1. Sr₃FeN₃ (P6₃/m), neutral nitrogen vacancy defect, 28-atom supercell, referenced to the pure elements: HSE06 hybrid DFT (remark: doubtful: it includes the strain energy of another functional's geometry) formation energy 1.5 eV
2. NbPt₅Pd₂ (I4/mmm), neutral platinum antisite on the niobium site, periodic cell with 32 atoms: DFT (PBEsol) density of electronic states g(E) within roughly 0.4 eV on either side of the Fermi level 0.992 states/eV per atom
3. Pt₂Ni₅ (C2/m), (100) surface, slab thickness = 11.9 Å: DFT (PBEsol) mean NN distance 2.456 Å, film thickness (nucleus to nucleus) 11.07 Å, separation of the closest pair of atoms 2.385 Å
4. Pd₂Pt₂Ni₄Si₃Ge (Pm): N12 density of electronic states g(E) within roughly 0.4 eV on either side of the Fermi level 0.212 states/eV per atom